First-principles data

ordered W0.5Mo0.5Te2 (Cm), -0.8% [010] uniaxial strain | DFT-PBE | calculated minimum direct energy gap: 0.961 eV